Computed values

DFT-PBEsol gives the band of the antisymmetric deformation of CH3 bonded to C (mixed with the scissor of CH2 bonded to two C; 2 modes per cell) at the reacting site before the step O-H* + O-Si(nPr)Cl2* → (O)2Si(nPr)Cl* + HCl (earlier: Si(nPr)Cl3 binds at O-H and loses Cl as HCl) on amorphous SiO2 with 4.1 OH/nm² (1.5 nm² cell) (remark: not checked against measurements; one small patch, and a learned potential made the glass) an out-of-plane IR intensity per cell of 2.5 km/mol.
r2SCAN+rVV10 predicts that the band of the antisymmetric deformation of CH3 bonded to Ga (mixed with the antisymmetric deformation of CH3 bonded to Si; 4 modes per cell) at the reacting site after the step Ga(CH3)3(g) → Ga(CH3)2* + CH3* (at two bonded surface atoms (bare Si and bare Si)) on otherwise H-saturated Si(110) surface (1.3 nm² cell) (remark: not checked against measurements; the product may have lower forms) has an out-of-plane IR intensity per cell of 0.7 km/mol.
rev-vdW-DF2 predicts that the band of the O-H stretch of weakly hydrogen-bonded OH bonded to Ga (one mode per cell) at the reacting site before the step O-H* + Si2Cl6 → O-Si(SiCl3)Cl2* + HCl (SiCl3 = trichlorosilyl) on amorphous InGaZnO4 with 6.9 OH/nm² (1.2 nm² cell) (remark: not checked against measurements; one small patch, and a learned potential made the glass) has an out-of-plane IR intensity per cell of 5.7 km/mol.
DFT-PBEsol predicts that the band of the free N-H stretch of hydrogen-bonded NH2 bonded to Hf and Si (one mode per cell) at the reacting site after the step N-H* + HfBr4 → N-HfBr3* + HBr on β-Si3N4(0001) with 6.0 NH2/nm² and 6.0 NH/nm² (1.5 nm² cell) (remark: not checked against measurements; the product may have lower forms) has an out-of-plane IR intensity per cell of 13 km/mol.